First-principles data

r2SCAN gives the Cr_Al defect in α-AlF₃ [No. 167] an on-site magnetic moment of Cr in the 0 charge state, integrated over the PAW sphere of 2.66 μB and an on-site magnetic moment of Cr in the -1 charge state, integrated over the PAW sphere of 3.46 μB.
r2SCAN gives the Cr_Te defect in α-TeO₂ an on-site magnetic moment of Cr in the 0 charge state, integrated over the PAW sphere of 1.78 μB, an on-site magnetic moment of Cr in the -1 charge state, integrated over the PAW sphere of 2.58 μB and an on-site magnetic moment of Cr in the -2 charge state, integrated over the PAW sphere of 3.27 μB.
r2SCAN gives the Cr_Zr defect in m-ZrO₂ an on-site magnetic moment of Cr in the 0 charge state, integrated over the PAW sphere of 1.93 μB, an on-site magnetic moment of Cr in the -1 charge state, integrated over the PAW sphere of 2.65 μB and an on-site magnetic moment of Cr in the -2 charge state, integrated over the PAW sphere of 3.30 μB.